polar orthorhombic HfO₂ in Pca2₁, Ta-on-Hf substitution, net magnetization 1 μB (q = 0), 2 μB (q = -1)
functional: DD-r2SCAN
remark: such barriers missed their lab check, and real ones can be far lower
classical e⁻ capture barrier (CCD curve crossing, q_initial = 0): 0.09 eV
electron capture barrier from Marcus theory (initial charge state 0): 0.06 eV

OH-terminated amorphous SiO₂ (4.1 OH nm⁻²), reaction O-H* + HfCp(OMe)3 → O-Hf(C5H5)(OMe)2* + MeOH (HfCp(OMe)3 = (cyclopentadienyl)trimethoxohafnium) at a full inhibitor layer of (dimethylamino)trimethylsilane (bound by SiMe3(NMe2) + H* → SiC3H9* + C2H7N; 2.8 per nm²), 1.45 nm² supercell, gas pressure 10 Pa
functional: transition-state theory on r2SCAN+rVV10
remark: not checked against measurements; one patch of a glass that a learned potential made; the slab has a lower form; with estimated vibrations
Arrhenius activation energy of the reaction from the adsorbed state at 250 °C: 1.27 eV
base-10 logarithm of the Arrhenius A factor for reaction from the adsorbed precursor state in s⁻¹ at 250 °C: 7.2
log10 of the rate constant from the adsorbed state in s⁻¹ at 250 °C: -5.0
log10 of the rate constant of the reverse reaction in s⁻¹ at 250 °C: 10.0
log10 of the reactive sticking probability at 250 °C: -17.2

pseudomorphic Rh overlayer on Ni(110), 2 ML
functional: r2SCAN+rVV10
work function Φ: 5.12 eV
shortest distance between the first layer and substrate Ni atoms: 2.54 Å
Bader atomic charge averaged over the first layer: -0.10 e
size of the outermost atomic layer's Hirshfeld spin moment, per atom: 0.42 μ_B
Ed − EF of the surface layer: -1.90 eV

amorphous phase of In-Ga-Zn-O with 5:1:3 cation stoichiometry, Zn atom (neighbours O at 1.91, 1.98, 1.99 and 2.32 Å; nearest metal Ga at 2.91 Å; 4.74 Å from the defect) at an O vacancy holding one H (charge 0; as H on metal; the missing O was bonded to 2 In, 1 Ga and 1 Zn; nearest metals In at 2.0 Å, In at 2.0 Å, In at 2.6 Å, In at 3.3 Å and Ga at 3.5 Å)
functional: HSE06 on r2SCAN geometries
remark: not checked against measurements; a learned potential made the glass; the structure isn't a minimum in HSE06; it may ionize in a larger cell; the isotropic part lacks core polarization; this form is never the stable one in HSE06
Fermi contact term a_iso for ⁶⁷Zn: 37.7 MHz
smallest-magnitude principal component of the zinc-67 hyperfine interaction: 37.1 MHz
principal value of A(⁶⁷Zn) with the second-largest magnitude: 37.1 MHz
largest-magnitude principal value of the ⁶⁷Zn hyperfine tensor: 39.0 MHz

clean rutile TiO₂(110) surface, reaction Ti(OCH3)2* + CH3OH(g) → Ti(OCH3)3* + H* (on O) at a top Ti atom (originally bonded to 5 O), lateral cell area of 1.15 nm²
functional: RPBE//r2SCAN+rVV10
remark: not checked against measurements; a state may be metastable; sensitive to the slab's thickness; the last uptake includes an O atom's return to its site
energy change on ligand uptake: -1.17 eV

amorphous InGaZnO₄, Ga atom (bonded to 5 O; to 4 O without the defect; 2.34 Å from the defect) at an O vacancy holding one H (charge +1; as H on metal; the missing O was bonded to 1 In, 2 Ga and 1 Zn; nearest metals Ga at 1.8 Å, Zn at 2.1 Å, In at 2.3 Å, Ga at 2.3 Å and Ga at 3.4 Å)
functional: DFT-r2SCAN
remark: such values missed their lab check; a learned potential made the glass
⁷¹Ga quadrupolar coupling constant C_Q: 33.0 MHz
asymmetry ηQ of the quadrupole coupling tensor: 0.45

diamond cubic Si in Fd-3m, As on Si's site next to interstitial C, charge 0, spin 1/2, about Cs symmetry, nucleus: Si with 1 C at 1.85 Å and 3 Si at 2.35 to 2.44 Å, 1.85 Å from the atom with the most spin
functional: DFT-HSE06
remark: sensitive to the k-mesh; the isotropic part lacks core polarization
isotropic hyperfine interaction with the ²⁹Si nucleus: 33.7 MHz
²⁹Si anisotropic hyperfine parameter b (with A∥ = a + 2b): -0.86 MHz

first saddle point along the reaction coordinate for Zr–O cleavage by HF₂⁻ in water (ZrO₂ modeled as a Zr(OH)₂F-OZr(OH)₃ cluster), 3 further explicit waters, etchant at 1 mol/L, a path on which the metal first binds the new group; at this point: Zr-F forms
functional: B3LYP-D4/C-PCM
Zr-O bond distance (bond to the leaving group): 2.124 Å
imaginary-mode frequency νi (magnitude): 120 cm^-1
Zr-F distance (forming bond): 2.994 Å
bond angle between the attacking and departing groups: 81 °

gas-phase ion-pair formation e⁻ + FeCpH → FeH⁺ + Cp⁻ + e⁻
functional: B2GP-PLYP-D3(BJ)//ωB97X-D3(BJ)
remark: not checked against measurements
0 K thermochemical limit for the reaction: 9.34 eV

TiN, Si-on-N substitution
functional: DFT-PBEsol
remark: not checked against measurements
change in defect formation energy at -1.5% volumetric strain under hydrostatic deformation: 340 meV
change in defect formation energy at +1.5% volumetric strain under hydrostatic deformation: -332 meV
strain-induced change in formation energy, (001) biaxial strain of -2%: 764 meV
strain-induced change in formation energy, (001) biaxial strain of +2%: -669 meV
formation energy change ΔE_form (uniaxial stress ∥ [100], -1% strain): 156 meV
formation energy change ΔE_form (uniaxial stress ∥ [100], +1% strain): -143 meV

alpha-SnO in P4/nmm, Mn-on-Sn substitution
functional: r2SCAN+rVV10
r_min(Mn–O), charge state q = 0: 2.08 Å
Mn displacement from the ideal lattice site, charge state 0: 0.35 Å

self-trapped holes (a peroxide at charge +2) in amorphous In-Ga-Zn oxide (In:Ga:Zn = 2:3:1), on atoms within a few Å of an O site at the top of the valence band, originally bonded to Ga at 1.79 Å, In at 2.06 Å
functional: HSE06 (relaxed in HSE06)
remark: a learned potential made the glass; not checked against measurements, and a related check on crystals missed; one site in one model; includes a lasting rearrangement of the glass
(+2/+1) charge transition level below the CBM: 1.03 eV
(+1/0) charge transition level below the CBM: 1.90 eV
(+2/+1) charge transition level above the VBM: 1.66 eV
(+1/0) charge transition level above the VBM: 0.78 eV